First-principles data

Within DFT (r2SCAN), Ti2WZrSi4 in I-4m2, No. 119 is found to have a density of states within about 0.2 eV of the Fermi level of 0.524 states/eV per atom. Within DFT (r2SCAN), Nb2TaWC4 in P4/mmm, No. 123 (remark: doubtful) is found to have a density of states within about 0.2 eV of the Fermi level of 0.371 states/eV per atom. MoNb in P21/m, No. 11 was studied in DFT (PBE), where its density of states within about 0.2 eV of the Fermi level equals 0.623 states/eV per atom and its mean Fermi velocity equals 6.540 10⁵ m/s. sudburyite (palladium antimonide) was studied in WC, where its density of states within about 0.2 eV of the Fermi level equals 0.466 states/eV per atom and its mean Fermi velocity equals 7.609 10⁵ m/s.